DFT results

According to r2SCAN+rVV10, In₄Se₃(100) (Pnnm) on top of NdOBr(001) (P4/nmm), lattice match 2 has a separation work of 0.313 J m-2, a closest atomic contact across the interface of 3.11 angstrom and an interface dipole potential step ΔV of 0.269 eV.
According to r2SCAN+rVV10, Bi₃Se₄(0001) (R-3m) on top of TlSbTe₂(0001) (R-3m) (remark: this method failed a lab check: work of separation) has a separation work of 0.349 J m-2.
At the r2SCAN+rVV10 level, TaMoN(001) (P4/nmm) on top of ZnGa₂Te₄(100) (I-4) (remark: this method failed a lab check: work of separation) shows a separation work of 0.750 J m-2.
At the r2SCAN+rVV10 level, WSi₂(001) (I4/mmm) on top of Co₂Si(001) (Pnma), lattice match 2 shows a separation work of 4.07 J m-2, a closest atomic contact across the interface of 2.13 angstrom and a contact potential difference Φ(WSi₂) − Φ(Co₂Si) of -0.205 eV.
At the r2SCAN+rVV10 level, GaSb(110) (F-43m) on top of Bi₂O₂Se(103) (I4/mmm) shows a separation work of 0.675 J m-2, a closest atomic contact across the interface of 1.88 angstrom and an interface dipole potential step ΔV of 0.521 eV.
According to r2SCAN+rVV10, WS₂(0001) (P6₃/mmc) on top of CdS(0001)A (P6₃mc) has a separation work of 0.351 J m-2, a closest atomic contact across the interface of 3.09 angstrom and an interface dipole potential step ΔV of -0.322 eV.
According to r2SCAN+rVV10, SrZrN₂(10-14) (R-3m) on top of GaAs(110) (F-43m) has a separation work of 0.758 J m-2, a closest atomic contact across the interface of 1.93 angstrom and an interface dipole potential step ΔV of -1.92 eV.
According to r2SCAN+rVV10, YF₃(111) (Pnma) on top of LiC(101) (Immm) has a separation work of 0.892 J m-2, a closest atomic contact across the interface of 1.81 angstrom and an interface dipole potential step ΔV of 0.512 eV.
According to r2SCAN+rVV10, BaSe(100) (Fm-3m) on top of RbBr(100) (Fm-3m) has a separation work of 0.532 J m-2, a closest atomic contact across the interface of 3.38 angstrom and an interface dipole potential step ΔV of 0.439 eV.
According to r2SCAN+rVV10, Pmmn CuTe(001) on I41/amd Mo2N(100) has a separation work of 1.37 J m-2, a closest atomic contact across the interface of 2.69 angstrom and a contact potential difference Φ(CuTe) − Φ(Mo₂N) of 0.665 eV.
According to r2SCAN+rVV10, GaSb(110) (F-43m) on top of SrO(100) (Fm-3m) has a separation work of 0.455 J m-2, a closest atomic contact across the interface of 1.88 angstrom and an interface dipole potential step ΔV of 1.98 eV.
According to r2SCAN+rVV10, C2/c BiVO4(010) on I4/mmm BaO2(001) has a separation work of 0.640 J m-2, a closest atomic contact across the interface of 2.75 angstrom and an interface dipole potential step ΔV of 0.576 eV.
At the r2SCAN+rVV10 level, Pt(100) (Fm-3m) on top of HoTl(100) (Pm-3m) shows a separation work of 5.44 J m-2, a closest atomic contact across the interface of 2.55 angstrom and a contact potential difference Φ(Pt) − Φ(HoTl) of 2.33 eV.
According to r2SCAN+rVV10, CdZnTe₂(100) (P-4m2) [zincblende (110)] on top of FeSi(110) (P2₁3) has a separation work of 1.61 J m-2, a closest atomic contact across the interface of 2.45 angstrom and an interface dipole potential step ΔV of -0.973 eV.
At the r2SCAN+rVV10 level, Pnnm FeSe2(010) on Pnma Sr2Ge(100) shows a separation work of 2.07 J m-2, a closest atomic contact across the interface of 2.53 angstrom and an interface dipole potential step ΔV of 3.14 eV.
According to r2SCAN+rVV10, Cu(100) (Fm-3m) on top of ZnGa₂Se₄(100) (I-4) (remark: this method failed a lab check: work of separation) has a separation work of 1.12 J m-2.
According to r2SCAN+rVV10, Al₂O₃(0001) (R-3c) on top of Cr₂O₃(0001) (R-3c) has a separation work of 3.68 J m-2, a closest atomic contact across the interface of 1.98 angstrom and an interface dipole potential step ΔV of 0.451 eV.
According to r2SCAN+rVV10, Ta(110) (Im-3m) on top of Ag₂O(110) (Pn-3m) (remark: this method failed a lab check: work of separation) has a separation work of 5.46 J m-2.
According to r2SCAN+rVV10, LaMg₃(111) (Fm-3m) on top of Cu(111) (Fm-3m) has a separation work of 2.41 J m-2, a closest atomic contact across the interface of 2.42 angstrom and a contact potential difference Φ(LaMg₃) − Φ(Cu) of -1.20 eV.
At the r2SCAN+rVV10 level, Fm-3m Ca(111) on Cmcm InVO4(112), fit 3 (remark: this method failed a lab check: work of separation) shows a separation work of 3.27 J m-2.
At the r2SCAN+rVV10 level, MoSe₂(0001) (P6₃/mmc) on top of BaMg₂Bi₂(0001) (P-3m1), lattice match 2 shows a separation work of 0.409 J m-2, a closest atomic contact across the interface of 2.91 angstrom and an interface dipole potential step ΔV of 0.202 eV.
At the r2SCAN+rVV10 level, Na(110) (Im-3m) on top of Ta₅Si₃(101) (I4/mcm) shows a separation work of 1.34 J m-2, a closest atomic contact across the interface of 2.86 angstrom and a contact potential difference Φ(Na) − Φ(Ta₅Si₃) of -1.29 eV.
At the r2SCAN+rVV10 level, CdZnTe₂(100) (P-4m2) [zincblende (110)] on top of CdSe(110) (F-43m) shows a separation work of 0.896 J m-2, a closest atomic contact across the interface of 2.62 angstrom and an interface dipole potential step ΔV of -0.156 eV.
At the r2SCAN+rVV10 level, Zr₂Ni(211) (I4/mcm) on top of HfTe₅(010) (Cmcm) shows a separation work of 2.24 J m-2, a closest atomic contact across the interface of 2.51 angstrom and a contact potential difference Φ(Zr₂Ni) − Φ(HfTe₅) of -0.851 eV.
According to r2SCAN+rVV10, Mg₃P₂(100) (Ia-3) on top of Cu₂CdSiTe₄(001) (I-42m) has a separation work of 0.690 J m-2, a closest atomic contact across the interface of 2.21 angstrom and an interface dipole potential step ΔV of -1.00 eV.
At the r2SCAN+rVV10 level, InSe(0001) (P6₃/mmc) on top of CaF₂(111) (Fm-3m) shows a separation work of 0.300 J m-2, a closest atomic contact across the interface of 3.39 angstrom and an interface dipole potential step ΔV of -0.0447 eV.
At the r2SCAN+rVV10 level, NaCl(110) (Fm-3m) on top of GaSb(110) (F-43m), lattice match 2 shows a separation work of 0.192 J m-2, a closest atomic contact across the interface of 2.48 angstrom and an interface dipole potential step ΔV of -0.783 eV.
At the r2SCAN+rVV10 level, NdOBr(001) (P4/nmm) on top of BaSnO₃(100) (Pm-3m), lattice match 2 shows a separation work of 0.308 J m-2, a closest atomic contact across the interface of 3.02 angstrom and an interface dipole potential step ΔV of -0.382 eV.
According to r2SCAN+rVV10, ZnO(10-10) (P6₃mc) on top of GdVO₄(110) (I4₁/amd) has a separation work of 0.980 J m-2, a closest atomic contact across the interface of 1.98 angstrom and an interface dipole potential step ΔV of -0.734 eV.
According to r2SCAN+rVV10, C2/m Sb2AsS2(20-1) on Amm2 BaTiO3(010) has a separation work of 0.512 J m-2, a closest atomic contact across the interface of 2.30 angstrom and an interface dipole potential step ΔV of 0.523 eV.
At the r2SCAN+rVV10 level, Nb₄N₅(100) (I4/m) on top of TiSi₂(010) (Fddd) shows a separation work of 2.41 J m-2, a closest atomic contact across the interface of 1.85 angstrom and a contact potential difference Φ(Nb₄N₅) − Φ(TiSi₂) of -1.10 eV.
According to r2SCAN+rVV10, Nb(110) on top of Sc₂O₃(110) (remark: this method failed a lab check: a work of adhesion's change between two substrates) has an ideal work of separation (W_sep) of 1.71 J m-2, an adhesion energy W_ad (capped at twice the metal's surface energy) of 1.71 J m-2 and a θ_c of 108 degrees.